formula  space group  system  method  remark  formation energy [eV per atom]  measured
ZrTiHfS3Se3  R3, #146  -  rev-vdW-DF2  -  -1.45  -
Mo5WTa2  I4/mmm, #139  -  WC  doubtful: it includes the strain energy of another functional's geometry  -0.13  -
Sn3Pt2  R-3c, #167  -  MS-PBEl  doubtful: it includes the strain energy of another functional's geometry  -0.50  -
HgCd7S6Se2  P3m1, #156  -  DFT (r2SCAN)  -  -0.71  -
HfNF  R-3m, #166  -  SevenNet-0 (machine-learned potential)  -  -2.57  -
CdIn2HfO6  P-6m2  -  DFT (r2SCAN)  -  -2.05  -
InCo6Ni  P4/mmm, #123  -  hybrid DFT (HSE06)  doubtful: it includes the strain energy of another functional's geometry  -0.04  -
Pt2Ni3Sn4  P3m1  -  DFT (PBEsol)  -  -0.40  -
COS  R3m, #160  -  RPA@r2SCAN  -  -0.59  -
IrCo8  I4/mmm  -  SOGGA  -  0.04  -
AlNiLa  P-6m2, #187  -  MS-PBEl  -  -0.35  -
CaSbO3  C2/m, #12  -  MACE-MPA-0 (machine-learned potential)  -  -2.17  -
Ga4TeSe5  C2  -  DFT (LDA)  -  -0.37  -
Nb4B2GeSe  P-6m2  -  MS-PBEl  doubtful: it includes the strain energy of another functional's geometry  -0.64  -
Zn2Lu3Y3N2  R-3m, #166  -  PET-OMat-S (machine-learned potential)  -  -0.86  -
Au2PSe  R-3m, #166  -  r2SCAN+SOC  doubtful: it includes the strain energy of another functional's geometry  0.12  -
PbAs  P63/mmc, #194  -  optPBE-vdW  -  0.09  -
Fe2Si  P-3m1, #164  FM  DFT (PBEsol)  -  -0.48  Fe2Si (phase not stated): formation enthalpy = -77.9 kJ/mol, or -0.269 eV/atom
Ir6AgNi  P4/mmm, #123  -  hybrid DFT (HSE06)  -  0.29  -
SnHgAgLiS3Te  Cc, #9  -  DFT (PBEsol)  -  -0.37  -
Ti3TaP2  I4mm, #107  -  r2SCAN+SOC  -  -1.02  -
Sn4MgN5  Immm, #71  -  PET-MAD-S 1.6 (machine-learned potential)  -  0.18  -
Ba6SSe3Te2  C2/m, #12  -  hybrid DFT (HSE06)  -  -2.19  -
ZnNiY2  P21/m, #11  -  DFT (r2SCAN)  -  -0.38  -
FeLaBaO4  I4mm, #107  -  MS-PBEl  doubtful: it includes the strain energy of another functional's geometry  -2.46  -
Zn5PbS6  P3m1, #156  -  SevenNet-0 (machine-learned potential)  -  -0.72  -
C6H8As2O4  P21/c, #14  -  r2SCAN+D4  -  -0.31  -
Rb3K2HgSb2  R-3m  -  PET-OMAD-S (machine-learned potential)  -  -0.37  -
MoWNb2  Fm-3m, #225  -  hybrid DFT (HSE06)  -  -0.09  -
AlNb5C2  P-6m2, #187  -  PET-OMat-S (machine-learned potential)  -  -0.39  -
Pd4CuGa  C2/m  -  PET-OMAD-S (machine-learned potential)  -  -0.38  -
Al2Cd2Y  I4/mmm, #139  -  GAM  -  0.20  -